Simulation summary

At the DFT-r2SCAN level, W impurity at the (11-24) symmetric tilt boundary with [1-100] tilt axis in hexagonal close-packed Ru (substitutional at the most compressed Ru site, one solute per 0.65 nm²) (remark: this method missed its lab check) shows a segregation energy from substitutional solution in bulk ruthenium (negative when the solute is bound) of -0.03 eV.